Calculated properties

compound & case & method & remark & imaginary wavenumber of the transition state (lower limit) [cm⁻¹] \\
\hline
bare wurtzite ZnO(10-10) & reaction AlCl3 → AlCl2* + Cl* (dissociative adsorption), lateral cell size 1.34 nm² & r2SCAN+rVV10 & so low a frequency is only rough & 62 \\